Simulation summary

LDA gives ZrSeTe (space group No. 160) (lattice fixed to that of MoSeTe) a density of states within about 0.2 eV of the Fermi level of 0.854 states/eV per atom and a mean Fermi velocity of 3.193 10⁵ m/s. PBE gives Sn3HfSe8 (space group No. 166) a formation energy of -0.54 eV per atom. PBEsol predicts that spinel Cr2FeO4 (-1% (001) biaxial strain) has a largest spin moment on one atom of 3.000 μB, an energy relative to the unstrained cell of 1.543 meV/atom and a mean in-plane stress, positive in tension of -2.485 GPa. r2SCAN+rVV10 predicts that ReSTe (space group No. 160) (remark: doubtful: it includes the strain energy of another functional's geometry) has a formation energy of -0.08 eV per atom. LDA gives a sheet of V3GeSe8 (remark: doubtful) a density of states within about 0.2 eV of the Fermi level of 0.495 states/eV per atom. PBEsol predicts that Mg2STe (space group P3m1) (+2% biaxial strain in the (11-20) plane) has a calculated smallest direct gap of 1.229 eV. PBEsol predicts that Fe2RhPtB4 (space group Pm) has a magnetic moment of 0.12 μB per atom. PBE predicts that Ni5Si3 (space group No. 65) (remark: without LO-TO splitting) has a highest zone-center phonon of 445 cm⁻¹. LDA predicts that Ti2ZrN3 (space group No. 12) (-2.4% (010) biaxial strain) has a density of states within about 0.4 eV of the Fermi level of 0.374 states/eV per atom. PBE predicts that Mo has a density of states within about 0.2 eV of the Fermi level of 0.642 states/eV per atom and a mean Fermi velocity of 7.876 10⁵ m/s. r2SCAN gives RuAs4 (space group No. 14) (remark: doubtful: the gap is so narrow that the bands may be inverted) an electron effective mass of 0.36 electron masses. r2SCAN predicts that AlTiPr2O6 (space group No. 148) (-0.5% [0001] uniaxial strain) has a largest spin moment on one atom of 2.139 μB. PBE predicts that ordered PtPdSi0.5Ge1.5 (space group No. 6) has a mean distance from the Pd site to its 10 nearest neighbours of 2.754 Å. r2SCAN gives Ti4GeSi7 (space group C2) (+2% uniaxial strain along [001]) a volume of 14.4 Å³ per atom. AM05 predicts that TaSiC2 (space group P63mc) (on the lattice of TiSiC2) has a calculated band gap of 0.00 eV. PBE predicts that V4Mn3SrO12 (space group No. 204) has a volume of 10.4 Å³ per atom. PBE predicts that Ni3PdCo2Fe2 (space group No. 25) (+2% (001) biaxial strain) has a magnetic moment of 1.41 μB per atom. PBE predicts that ordered Si0.5Sn0.5 (space group No. 186) (+1% (0001) biaxial strain) has an energy relative to the unstrained cell of 2.203 meV/atom. r2SCAN predicts that LaAg2Al3 (space group P6/mmm) has a volume of 19.8 Å³ per atom. r2SCAN predicts that Pb5HgS6 (space group P-6m2) has a volume of 31.3 Å³ per atom. WC+SOC predicts that Co6VTa (space group No. 187) (at a pressure of 4 GPa) has a calculated band gap of 0.00 eV. PBE predicts that ScIn3N4 (space group Pm-3m) (-4.5% biaxial strain in the (001) plane) has an energy relative to the unstrained cell of 54.51 meV/atom and a mean in-plane stress, positive in tension of -16.98 GPa. LDA gives ordered K0.5Li0.5TaO3 (space group No. 146) (+3% [0001] uniaxial strain) a calculated smallest direct gap of 2.804 eV. PBE predicts that Zr2NbO6 (space group No. 139) (+2.4% (110) biaxial strain) has a volume of 11.4 Å³ per atom.